Within r2SCAN on HSE06 geometries, a substitutional Ga impurity at the Sn site neighboring a substitutional Al impurity at the Sn site in rutile stannic oxide (P42/mnm) (charge -1, spin 1/2, about Cs symmetry, nucleus: Sn with 6 O at 2.04 to 2.19 Å, 2.19 Å from the atom with the most spin) is found to have a N↑ − N↓ in the atom's Voronoi cell of -0.007 electrons.
The C vacancy neighboring a substitutional vanadium impurity at the Si site in 4H-silicon carbide (4H polytype, charge 0, spin 1/2, on the hexagonal site of C and the hexagonal site of Si, about Cs symmetry, nucleus: Si with 3 C at 1.88 to 1.93 Å, 2.72 Å from the atom with the most spin) was studied in PBEsol on HSE06 geometries, where its N↑ − N↓ in the atom's Voronoi cell equals -0.052 electrons.
A substitutional Sn impurity at the Hf site in hafnon (hafnium orthosilicate) (charge -1, spin 1/2, about D2d symmetry, nucleus: Sn with 8 O at 2.20 to 2.40 Å, part of the defect and with the most spin) was studied in HSE06 (remark: this charge is never the stable one), where its N↑ − N↓ in the atom's Voronoi cell equals 0.451 electrons, its s contribution to the site's PAW-sphere spin magnetisation equals 0.679 electrons, its Np↑ − Np↓ in the atom's PAW sphere equals 0.007 electrons and its atomic d spin population ρd (PAW sphere) equals -0.001 electrons.
Within HSE06, the O vacancy neighboring a substitutional F impurity at the O site in A-lanthana (charge -3, spin 1, on the O site with 6 La at a mean 2.73 Å and the O site with 4 La at a mean 2.39 Å, about C1 symmetry, nucleus: F with 6 La at 2.64 to 2.95 Å and 1 O at 2.98 Å, part of the defect, 2.91 Å from the atom with the most spin) (remark: the ground state is unsure) is found to have a N↑ − N↓ in the atom's Voronoi cell of 0.072 electrons, a s contribution to the site's PAW-sphere spin magnetisation of 0.001 electrons and a Np↑ − Np↓ in the atom's PAW sphere of 0.004 electrons.
Within HSE06, C on O's site next to Ta on Hf's site in monoclinic HfO2 (P21/c) (charge -2, spin 1/2, on the O site with 4 Hf at a mean 2.20 Å, about C1 symmetry, nucleus: Hf with 6 O at 2.08 to 2.30 Å and 1 C at 2.15 Å, 3.9 Å from the atom with the most spin) is found to have a N↑ − N↓ in the atom's Voronoi cell of 0.031 electrons, a s contribution to the site's PAW-sphere spin magnetisation of 0.001 electrons and an atomic d spin population ρd (PAW sphere) of 0.029 electrons.
Within HSE06, W on Hf's site next to interstitial H in HfZrO4 (Pc) (polar orthorhombic phase, Hf and Zr in alternate (001) planes, charge -1, spin 1, about C1 symmetry, nucleus: W with 1 H at 1.70 Å and 6 O at 2.05 to 2.20 Å, part of the defect and with the most spin) is found to have a N↑ − N↓ in the atom's Voronoi cell of 1.461 electrons, a s contribution to the site's PAW-sphere spin magnetisation of 0.083 electrons, a Np↑ − Np↓ in the atom's PAW sphere of 0.005 electrons, an atomic d spin population ρd (PAW sphere) of 1.427 electrons and a f-electron spin density integrated over the atomic PAW sphere of 0.001 electrons.
Within PBEsol on HSE06 geometries, an interstitial Ni atom neighboring Sn at a substitutional site in diamond cubic silicon (charge +1, spin 1/2, about Cs symmetry, nucleus: Si with 4 Si at 2.34 to 2.36 Å, 4.57 Å from the atom with the most spin, mean of 2 alike) (remark: sensitive to the k-mesh) is found to have a N↑ − N↓ in the atom's Voronoi cell of 0.016 electrons.
Within PBEsol on HSE06 geometries, a substitutional Ag impurity at the Si site in zinc-blende Si0.5Ge0.5 (F-43m) (an ordered alloy, charge -1, spin 1, about C3v symmetry, nucleus: Si with 4 Ge at 2.37 to 2.41 Å, 3.9 Å from the atom with the most spin, mean of 3 alike) (remark: the ground state is unsure) is found to have a N↑ − N↓ in the atom's Voronoi cell of 0.016 electrons.
Within r2SCAN on HSE06 geometries, Ge on Zr's site next to Sr on Zr's site in monoclinic ZrO2 (P21/c) (charge -1, spin 1/2, about C1 symmetry, nucleus: Sr with 7 O at 2.29 to 2.57 Å, part of the defect, 4.45 Å from the atom with the most spin) (remark: this charge is never the stable one) is found to have a N↑ − N↓ in the atom's Voronoi cell of 0.008 electrons.
Within DD-PBE0 on HSE06 geometries, the Si vacancy neighboring the O vacancy in zircon-type ZrSiO4 (charge -1, spin 1/2, about C1 symmetry, nucleus: Zr with 8 O at 1.92 to 2.38 Å, 4.51 Å from the atom with the most spin) (remark: this charge is never the stable one) is found to have a N↑ − N↓ in the atom's Voronoi cell of 0.002 electrons.
Within r2SCAN on HSE06 geometries, a substitutional Ag impurity at the Ti site in rutile titania (charge -2, spin 1/2, about C2h symmetry, nucleus: Ti with 6 O at 1.87 to 2.05 Å, 3.49 Å from the atom with the most spin, mean of 2 alike) is found to have a N↑ − N↓ in the atom's Voronoi cell of 0.014 electrons.
Cr at a substitutional site in diamond-cubic germanium (at the measured lattice, charge -1, spin 3/2, about C3v symmetry, nucleus: Ge with 3 Ge at 2.43 Å and 1 Cr at 2.45 Å, 2.45 Å from the atom with the most spin) was studied in DD-PBE0 on HSE06 geometries (remark: may be spin-contaminated; sensitive to the k-mesh), where its N↑ − N↓ in the atom's Voronoi cell equals -0.011 electrons.